First-principles data

Compound, Space group, System, Method, Mean atomic volume [Å³/atom]
monoclinic Mn4Fe5, P2_1/m, -, r2SCAN, 12.7
orthorhombic Na2BaSiO4, Pnma, -, r2SCAN, 14.1
tetragonal MgCdSi, P4/nmm, -, r2SCAN, 21.5
monoclinic Ti3Ni4P4, Pm, -, r2SCAN, 13.1
orthorhombic CoPtGa2O6, Pbam, -, r2SCAN+U, 10.7
triclinic Cu2Zr2O5, P-1, -, r2SCAN, 11.9
monoclinic Sc5Sb3Te12, C2/m, NM calculation, r2SCAN+rVV10, 31.2
orthorhombic Sc2InN2, Immm, -, r2SCAN, 16.5
orthorhombic Ta7B2, Pmc2_1, -, r2SCAN, 15.0
orthorhombic PdIn2Se4, Imma, -, r2SCAN+rVV10, 24.6
rhombohedral scandium(III) sulfide, R-3m, -, r2SCAN+rVV10, 21.3
InAlSe2S, P61, -, r2SCAN+rVV10, 25.5
orthorhombic Ge3Se4, P2_12_12_1, -, r2SCAN+rVV10, 25.9
monoclinic Be4Ga2Ge3SiN10, P2_1, -, r2SCANh, 9.4
monoclinic RbLi3TiS4, P2_1/m, -, HSEsol, 23.9
trigonal FeCuC, P3m1, -, r2SCAN, 10.8
hexagonal CaGa2P2, P6_3/mmc, -, r2SCAN, 20.9
triclinic Th7Hf3O20, P1, -, r2SCAN, 14.0
orthorhombic Cu2Ge2Te3, C222_1, -, r2SCAN+rVV10, 26.0
Pd3TiS4, Pm-3n, -, PBEsol, 17.1
BaCuMgAlSe4, I-4, -, r2SCAN+rVV10, 24.9
monoclinic Li2Al2CrO5, C2/m, -, r2SCAN+U, 8.6
monoclinic FeSc2Te4, Pm, -, r2SCAN+rVV10, 28.9
Hf2GeO2, Cmcm, -, r2SCAN, 14.0